DFT results

* Ge3Si (P3), neutral Si vacancy (site 3 of 3), 72-atom cell, Ge-rich: SevenNet-l3i5 (machine-learned potential) defect formation energy 1.43 eV
* ordered Hf₀.₆Ti₀.₄N (I4/mmm, tetragonal), neutral Hf vacancy (site 2 of 2), 50-atom cell, from the pure elements: PBEsol defect formation energy 2.70 eV